In-Ga-O in the amorphous phase (In:Ga at. ratio 2:1), O atom (neighbours Ga at 1.86 Å (which has 5 O), Ga at 1.87 Å (6 O), In at 2.15 Å (6 O)), no defects, quench #4, broadening = 1 eV, energy calibrated to expt. ZnO peak
functional: r2SCAN with half a core hole
remark: not checked against measurements; a learned potential made the glass
oxygen K-edge photoabsorption cross section at peak 1 of 2: 0.96 Mb
σ_abs at O K-edge peak 2 of 2: 1.02 Mb